First-principles data

TASK run on Si vacancy with added H near the interface of SiO2 on Si(001) (model 3), 3.4 Å on the silicon side of interface no. 1 (remark: one site in one model; shallow levels aren't counted; includes a wider rearrangement of the stack) finished: stable charge with the Fermi level at the VBM of Si = 0.00 e, stable charge with the Fermi level at the CBM of Si = -1 e